HSE06 fit to orders, Monte Carlo run on MnFeGaO4 (Imma, No. 74), transition: Curie finished: Curie temperature TC from exchange parameters fitted to HSE06 energies of magnetic configurations = 286 K; vs expt.: MnFeGaO4 (spinel, Fd-3m): Curie temperature 223 K